{"compound": "PaRh3H", "space_group": "Pm-3m", "method": "DFT (r2SCAN)", "imaginary part of the interband dielectric function at 0.5 eV": 17, "imaginary part of the interband dielectric function at 0.75 eV": 22, "imaginary part of the interband dielectric function at 1 eV": 23, "imaginary part of the interband dielectric function at 1.25 eV": 16, "imaginary part of the interband dielectric function at 1.5 eV": 22, "imaginary part of the interband dielectric function at 2 eV": 11}
{"compound": "orthorhombic In₂Sn₃Bi₂", "space_group": "Pnnm", "method": "r2SCAN+rVV10", "imaginary part of the interband dielectric function at 3 eV": 8.4, "imaginary part of the interband dielectric function at 5 eV": 3.0}
{"compound": "MgIn2Al", "space_group": "I-4m2", "method": "DFT (r2SCAN)", "imaginary part of the interband dielectric function at 3 eV": 4.9, "imaginary part of the interband dielectric function at 5 eV": 0.89}
{"compound": "trigonal Ti₃CSbN", "space_group": "P3̄m1", "method": "DFT (r2SCAN)", "imaginary part of the interband dielectric function at 3 eV": 11, "imaginary part of the interband dielectric function at 5 eV": 9.5}
{"compound": "hexagonal ordered HfAs₀.₅P₀.₅", "space_group": "P6₃/mmc", "method": "DFT (r2SCAN)", "imaginary part of the interband dielectric function at 3 eV": 10, "imaginary part of the interband dielectric function at 5 eV": 10}
{"compound": "trigonal Ca₂RuZn₆", "space_group": "P3̄m1", "method": "DFT (r2SCAN)", "imaginary part of the interband dielectric function at 0.5 eV": 83, "imaginary part of the interband dielectric function at 0.75 eV": 59, "imaginary part of the interband dielectric function at 1 eV": 47, "imaginary part of the interband dielectric function at 1.25 eV": 34, "imaginary part of the interband dielectric function at 1.5 eV": 30, "imaginary part of the interband dielectric function at 2 eV": 22}
{"compound": "hexagonal Y₃Mg₃IrPt₂", "space_group": "P6̄2m", "method": "DFT (r2SCAN)", "imaginary part of the interband dielectric function at 0.5 eV": 75, "imaginary part of the interband dielectric function at 0.75 eV": 46, "imaginary part of the interband dielectric function at 1 eV": 42, "imaginary part of the interband dielectric function at 1.25 eV": 26, "imaginary part of the interband dielectric function at 1.5 eV": 21, "imaginary part of the interband dielectric function at 2 eV": 16}
{"compound": "orthorhombic CuS₂", "space_group": "Pnnm", "method": "DFT (r2SCAN)", "imaginary part of the interband dielectric function at 3 eV": 4.0, "imaginary part of the interband dielectric function at 5 eV": 4.3}
{"compound": "hexagonal Hf₄AlC₃", "space_group": "P6₃/mmc", "method": "DFT (r2SCAN)", "imaginary part of the interband dielectric function at 3 eV": 13, "imaginary part of the interband dielectric function at 5 eV": 8.3}
{"compound": "cubic VWCr₂", "space_group": "F4̄3m", "method": "DFT (r2SCAN)", "imaginary part of the interband dielectric function at 3 eV": 27, "imaginary part of the interband dielectric function at 5 eV": 16}
{"compound": "orthorhombic Ta₂S", "space_group": "Pbcm", "method": "DFT (r2SCAN)", "imaginary part of the interband dielectric function at 3 eV": 15, "imaginary part of the interband dielectric function at 5 eV": 10}
{"compound": "tetragonal Ca₂Pt₄GaSn₃", "space_group": "P4̄m2", "method": "DFT (r2SCAN)", "imaginary part of the interband dielectric function at 3 eV": 6.1, "imaginary part of the interband dielectric function at 5 eV": 6.5}
{"compound": "tetragonal TiFe₆Ge", "space_group": "P4/mmm", "method": "DFT (r2SCAN)", "imaginary part of the interband dielectric function at 0.5 eV": 52, "imaginary part of the interband dielectric function at 0.75 eV": 59, "imaginary part of the interband dielectric function at 1 eV": 54, "imaginary part of the interband dielectric function at 1.25 eV": 28, "imaginary part of the interband dielectric function at 1.5 eV": 26, "imaginary part of the interband dielectric function at 2 eV": 19}
{"compound": "orthorhombic Y₃Ni₄Ge₄", "space_group": "Immm", "method": "DFT (r2SCAN)", "imaginary part of the interband dielectric function at 3 eV": 14, "imaginary part of the interband dielectric function at 5 eV": 9.6}
{"compound": "rhombohedral BaIr₂Zn", "space_group": "R3m", "method": "DFT (r2SCAN)", "imaginary part of the interband dielectric function at 0.5 eV": 28, "imaginary part of the interband dielectric function at 0.75 eV": 17, "imaginary part of the interband dielectric function at 1 eV": 14, "imaginary part of the interband dielectric function at 1.25 eV": 12, "imaginary part of the interband dielectric function at 1.5 eV": 12, "imaginary part of the interband dielectric function at 2 eV": 11}
{"compound": "cubic Sc₂RhAg", "space_group": "Fm3̄m", "method": "DFT (r2SCAN)", "imaginary part of the interband dielectric function at 3 eV": 9.9, "imaginary part of the interband dielectric function at 5 eV": 9.7}